When the reaction N2H4 → NHNH2* + H* (dissociative adsorption) on AlN(101̄0) clean surface (0.93 nm² supercell) is calculated with rev-vdW-DF2//r2SCAN+rVV10 (remark: r2SCAN+rVV10 missed its lab check on barriers), the activation barrier from the adsorbed state is 0.06 eV, the transition state energy with respect to the isolated reactants is -2.46 eV and the ΔE‡_rev is 0.63 eV.
When the reaction Si-O-H* + Ti(OMe)4 → Si-O-Ti(OMe)3* + MeOH (next cycle's ligand exchange; following O-H* + SiCl4 → O-SiCl3* + HCl and then O-SiCl3* + H2O → O-SiCl2(OH)* + HCl and then O-SiCl2(OH)* + H2O → O-SiCl(OH)2* + HCl and then O-SiCl(OH)2* + H2O → O-Si(OH)3* + HCl; the grafted Si is bonded to one O of the surface) on α-cristobalite SiO2(101) with 4.9 single silanols per nm² (1.63 nm² cell) is calculated with HSE06-D3(BJ)//r2SCAN+rVV10 (remark: r2SCAN+rVV10 missed its lab check on barriers), the E_a (from the adsorbed state) is 0.40 eV, the E_TS relative to the separated reactants is -0.84 eV, the reverse activation energy relative to the adsorbed products is 0.44 eV and the overall ΔE‡ including the desorption step (greatest rise from any state to any that follows it) is 0.65 eV.
When the etch step SF6(g) → F and SF5, at the surface (SF6 breaking its S-F bond) on bare zinc-blende ZnS(110) (1.22 nm² cell) is calculated with HSE06-D3(BJ)//r2SCAN+rVV10 (remark: not checked against measurements; a lower path may exist; its electronic state is in doubt; no saddle was found; other bonds change too), the intrinsic activation energy (relative to the adsorbed reactant) is 2.61 eV and the maximum energy climb along the reaction path, from any state to a later one is 2.61 eV.
When the reaction Si3H8(g) → SiH(SiH3)2* + H* (dissociative adsorption) at two neighbouring atoms of a step's edge (bare Si and bare Si) on H-covered Si(001)-(2×1) with unrebonded SB step edges, apart from the reacting sites (4.73 nm² supercell) is calculated with HSE06-D3(BJ)//r2SCAN+rVV10 (remark: r2SCAN+rVV10 missed its lab check on barriers; a spin crossing wasn't calculated; its electronic state is in doubt), the activation barrier from the adsorbed state is 0.56 eV, the transition state energy with respect to the isolated reactants is -0.19 eV, the reverse barrier relative to an intermediate state is 2.61 eV and the overall barrier height, largest energy difference between any state and a later, higher one is 0.56 eV.